First-principles data

r2SCAN+rVV10 run on AuCsS (space group Pmma) finished: mass per unit volume = 6.17 g/cc, atomisation energy per atom = 3.42 eV atom⁻¹
optB86b-vdW run on tin monoxide (space group Cmce) finished: mass per unit volume = 6.28 g/cc, energy above the lowest-energy combination of other phases = 120 meV/atom [experimental value: SnO (tetragonal, P4/nmm): density = 6.446 g/cm³]
r2SCAN+rVV10 run on pyrochroite manganese(II) hydroxide finished: mass per unit volume = 3.41 g/cc, energy above the lowest-energy combination of other phases = 3 meV/atom, atomisation energy per atom = 4.18 eV atom⁻¹ [experimental value: density = 3.258 g/cm³]
r2SCAN+rVV10 run on PaAsTe (space group P4/nmm) finished: mass per unit volume = 9.38 g/cc, energy above the lowest-energy combination of other phases = 37 meV/atom, atomisation energy per atom = 5.17 eV atom⁻¹, D(E_F) = 0.73 per eV per atom
r2SCAN+rVV10 run on ZrGaS3 (space group P3m1) finished: mass per unit volume = 3.79 g/cc, energy above the lowest-energy combination of other phases = 6 meV/atom, atomisation energy per atom = 5.03 eV atom⁻¹
r²SCAN run on Rb2PaF7 (space group C2/c) finished: mass per unit volume = 5.35 g/cc, energy above the lowest-energy combination of other phases = -42 meV/atom, atomisation energy per atom = 5.17 eV atom⁻¹
r2SCAN+U run on MoTlCs2F6 (space group Fm-3m) finished: mass per unit volume = 5.40 g/cc, energy above the lowest-energy combination of other phases = -41 meV/atom [experimental value: density = 5.32 g/cm³ (elpasolite, powder)]
GGA-PBE run on GaMgTm (space group P-62m) finished: mass per unit volume = 6.62 g/cc, energy above the lowest-energy combination of other phases = -32 meV/atom, D(E_F) = 0.13 per eV per atom
GGA-PBE run on zabuyelite (Li2CO3) (space group C2/c) finished: mass per unit volume = 2.02 g/cc, energy above the lowest-energy combination of other phases = -208 meV/atom, atomisation energy per atom = 5.32 eV atom⁻¹ [experimental value: density = 2.1 g/cm³ (zabuyelite, single crystal, calculated from unit cell, X-ray density)]
r²SCAN run on MoNiF6 (space group Fm-3m) finished: mass per unit volume = 3.65 g/cc, energy above the lowest-energy combination of other phases = 36 meV/atom, atomisation energy per atom = 4.44 eV atom⁻¹
r2SCAN+U+rVV10 run on vanadium monoxide (space group Pm-3m) finished: mass per unit volume = 5.30 g/cc, energy above the lowest-energy combination of other phases = 293 meV/atom, D(E_F) = 0.36 per eV per atom [experimental value: VO (Fm-3m): density = 5.758 g/cm³]
r2SCAN+rVV10 run on KTaVCl7 (space group P42/mmc) finished: mass per unit volume = 3.64 g/cc, energy above the lowest-energy combination of other phases = 67 meV/atom, atomisation energy per atom = 4.11 eV atom⁻¹
r²SCAN run on RbMo3S3 (space group P63/m) finished: mass per unit volume = 4.92 g/cc, atomisation energy per atom = 4.74 eV atom⁻¹
r²SCAN run on Bi3PbBa4O12 (space group P4/m) finished: mass per unit volume = 8.00 g/cc, atomisation energy per atom = 4.57 eV atom⁻¹, D(E_F) = 0.133 per eV per atom
r²SCAN run on zinc molybdate (space group P6_3mc) finished: mass per unit volume = 2.45 g/cc, energy above the lowest-energy combination of other phases = 43 meV/atom, atomisation energy per atom = 5.02 eV atom⁻¹ [experimental value: ZnMoO4 (P-1): density = 4.34 g/cm³]
r²SCAN run on FeMnB (space group C2/m) finished: mass per unit volume = 7.14 g/cc, energy above the lowest-energy combination of other phases = 87 meV/atom, atomisation energy per atom = 4.92 eV atom⁻¹, D(E_F) = 0.39 per eV per atom